Calculated properties

## Cd1 Co4 Mg6 Si4 Zn1 (Cm)
SevenNet-l3i5 (machine-learned potential) results
bulk elastic modulus: 97 GPa

## NaIn4I5 (R-3m), +3.6% biaxial strain in the (0001) plane
PBEsol results
computed energy gap: 1.15 eV

## cobalt distannide (I4/mcm), +1% axial strain in the [100] direction
SevenNet-0 (machine-learned potential) results
E_strained − E_unstrained: 0.330 meV per atom
tension-positive uniaxial stress: 0.549 GPa

## Cu2 Mg1 Sn1 Te4 (I-42m)
PBEsol+SOC results
computed energy gap: 0.00 eV

## Sc2Si4O11 (P-1)
rev-vdW-DF2 results
me*: 1.24 m_0

## Co3 Fe2 Pt1 (P3m1)
MACE-MPA-0 (machine-learned potential) results
c44: 49.02 GPa
VRH Poisson's ratio: 0.339
longitudinal wave velocity of the polycrystalline aggregate: 5.079 km/s
polycrystalline transverse sound velocity: 2.505 km/s
Debye temperature from elastic constants: 360.6 K

## Ag3 Cr1 (I4/mmm)
PBEsol results
magnetization M: 1.05 Bohr magnetons per atom

## Cd1 F4 Pb1 (P4/mmm), pressure: 5 GPa
M06-HF results
computed min. direct gap: 12.32 eV

## La2AgAuSn4 (Amm2), on the lattice of La2AgAuGa4
r2SCAN+rVV10+SOC results
density of states N(E) averaged over approximately EF ± 0.2 eV: 0.408 states/eV per atom

## Li1 O2 Sc1 (P63/mmc)
LDA results
cell volume per atom: 12.0 Å3/atom

## Ba2AuO2I (R-3m)
MGGAC results
me*: 0.63 m_0

## Fe1 In2 Rh4 Zn1 (P4/mmm)
PBEsol results
lowest Γ-point phonon frequency excluding acoustic modes (imaginary reported as negative): 82.99 cm-1

## Nb2SeS (Fmm2)
GFN1-xTB (tight binding) results
density of states N(E) averaged over approximately EF ± 0.4 eV: 1.869 states/eV per atom

## IrAg2CuAl4 (P3m1)
r2SCAN results
a-axis lattice constant: 4.225 Å
c lattice constant: 8.124 Å
crystallographic density Dx: 7.661 g/cm^3
average nearest-neighbour interatomic distance: 2.548 Å
minimum first-shell distance around Cu: 2.439 Å
first-shell Cu bond distance (max.): 2.873 Å

## La1 Sc4 Zn1 (Pmma)
PBEsol results
crystallographic density Dx: 4.300 g/cm^3
average nearest-neighbour interatomic distance: 2.864 Å
a-axis lattice constant: 8.838 Å
cell length b: 4.406 Å
c lattice constant: 7.618 Å
average Sc-site bond length (first coordination sphere): 3.239 Å

## C4 Nb1 Ta4 (I4/m)
MACE-MPA-0 (machine-learned potential) results
cell volume per atom: 12.2 Å3/atom